First-principles data

- P6322 BaAl2O4(0001) on P63/mmc MoTe2(0001): r2SCAN+rVV10 work of interfacial separation 0.369 J/m², shortest interfacial contact distance 3.14 Å, interface dipole potential 0.371 eV
- Ba2ZrS4(001)/cubic C(100) interface: r2SCAN+rVV10 work of interfacial separation 0.793 J/m², shortest interfacial contact distance 1.84 Å, interface dipole potential -2.21 eV
- R-3 CaPtF6(11-20) on P42/mnm SnO2(101): r2SCAN+rVV10 work of interfacial separation 0.923 J/m², shortest interfacial contact distance 2.16 Å, interface dipole potential -0.592 eV
- Pnma BaSi2O5(100) on Fm-3m Li2Te(111): r2SCAN+rVV10 work of interfacial separation 0.860 J/m², shortest interfacial contact distance 1.83 Å, interface dipole potential -1.47 eV
- RbNdS2(10-14)/BaSnO3(110) interface: r2SCAN+rVV10 work of interfacial separation 0.799 J/m², shortest interfacial contact distance 2.38 Å, interface dipole potential -0.377 eV
- Au(110)/Ru(10-10) interface, lattice match 3: r2SCAN+rVV10 work of interfacial separation 3.30 J/m², shortest interfacial contact distance 2.65 Å, contact potential 0.221 eV
- La2BiO2(103)/Mg(0001) interface: r2SCAN+rVV10 work of interfacial separation 1.00 J/m², shortest interfacial contact distance 2.00 Å, contact potential -0.350 eV
- Nb3S4(10-10)/bcc W(100) interface: r2SCAN+rVV10 work of interfacial separation 2.79 J/m², shortest interfacial contact distance 2.36 Å, contact potential -0.801 eV
- HfSiS(001)/Mo3Al2C(100) interface: r2SCAN+rVV10 work of interfacial separation 1.66 J/m², shortest interfacial contact distance 2.39 Å, contact potential 0.317 eV
- Pd(111)/AgInO2(01-12) interface: r2SCAN+rVV10 (remark: this method failed a lab check: work of separation) work of interfacial separation 1.68 J/m²
- BaZrO3(110)/CsGeI3(11-20) interface: r2SCAN+rVV10 work of interfacial separation 0.375 J/m², shortest interfacial contact distance 3.07 Å, interface dipole potential -0.0431 eV
- InGaO3(0001)/Ba5Nb4O15(0001) interface: r2SCAN+rVV10 work of interfacial separation 0.514 J/m², shortest interfacial contact distance 1.95 Å, interface dipole potential 1.19 eV
- Immm Nb3B4(001) on F-43m TaRuSb(110): r2SCAN+rVV10 (remark: this method failed a lab check: work of separation) work of interfacial separation 3.87 J/m²
- TiAl(001)/Lu2O3(100) interface: r2SCAN+rVV10 (remark: this method failed a lab check: work of separation) work of interfacial separation 1.99 J/m²
- Pb2ZrTiO6(110) [perovskite (100)]/Bi2Al4O9(001) interface: r2SCAN+rVV10 work of interfacial separation 0.985 J/m², shortest interfacial contact distance 2.16 Å, interface dipole potential 1.04 eV
- Fm-3m Ag(111) on P63/mmc Na3P(0001): r2SCAN+rVV10 (remark: this method failed a lab check: work of separation) work of interfacial separation 0.740 J/m²
- MgMoN2(10-10)/InS(101) interface: r2SCAN+rVV10 work of interfacial separation 1.23 J/m², shortest interfacial contact distance 2.54 Å, interface dipole potential -0.390 eV
- Cmcm BaPdS2(010) on P63/mmc GaSe(0001), fit 2: r2SCAN+rVV10 work of interfacial separation 0.310 J/m², shortest interfacial contact distance 3.35 Å, interface dipole potential -0.482 eV
- Re(0001) deposited on ZrSiO4(100): r2SCAN+rVV10 (remark: this method failed a lab check: a work of adhesion's change between two substrates) work of separation (WoS) 1.13 J/m², work of adhesion (capped at twice the metal surface energy) 1.13 J/m², θc 130 deg
- MnTe(0001)/BaCu2S2(100) interface, lattice match 3: r2SCAN+rVV10 work of interfacial separation 0.831 J/m², shortest interfacial contact distance 2.32 Å, interface dipole potential 1.84 eV
- TiC(100)/Ta4N5(001) interface: r2SCAN+rVV10 work of interfacial separation 4.29 J/m², shortest interfacial contact distance 2.10 Å, contact potential 1.79 eV
- Cu(100)/Ca2Si(011) interface, lattice match 3: r2SCAN+rVV10 (remark: this method failed a lab check: work of separation) work of interfacial separation 1.88 J/m²
- Rb2P3(111)/RuSe2(100) interface: r2SCAN+rVV10 work of interfacial separation 0.510 J/m², shortest interfacial contact distance 2.63 Å, interface dipole potential -1.97 eV
- AuZn(110)/tetragonal HfO2(100) interface: r2SCAN+rVV10 (remark: this method failed a lab check: work of separation) work of interfacial separation 1.17 J/m²
- CoPt(100)/monoclinic Al2O3(100) interface: r2SCAN+rVV10 (remark: this method failed a lab check: work of separation) work of interfacial separation 0.757 J/m²
- Tl2PtCl6(111)/WSe2(0001) interface: r2SCAN+rVV10 work of interfacial separation 0.360 J/m², shortest interfacial contact distance 3.66 Å, interface dipole potential 0.255 eV
- TiSi2(010) (Fddd)/InAs(110) interface: r2SCAN+rVV10 (remark: this method failed a lab check: work of separation) work of interfacial separation 1.29 J/m²
- two-layer SnSeS slab: r2SCAN+rVV10 (remark: this method failed a lab check: work of separation) interlayer separation energy 0.253 J/m²
- Pbcn V2C(110) on C2/m Nb2Se(001): r2SCAN+rVV10 work of interfacial separation 2.84 J/m², shortest interfacial contact distance 2.21 Å, contact potential -0.407 eV
- I-42m NiSi3P4(100) on I4/mmm Ca4As2O(001): r2SCAN+rVV10 work of interfacial separation 0.963 J/m², shortest interfacial contact distance 2.33 Å, interface dipole potential 1.85 eV
- Fm-3m Al(111) on Pm-3m NdB6(111): r2SCAN+rVV10 work of interfacial separation 1.40 J/m², shortest interfacial contact distance 2.24 Å, contact potential -0.00565 eV
- Fm-3m Rb2PtCl6(110) on Fm-3m TmN(100): r2SCAN+rVV10 work of interfacial separation 0.447 J/m², shortest interfacial contact distance 2.95 Å, interface dipole potential 1.59 eV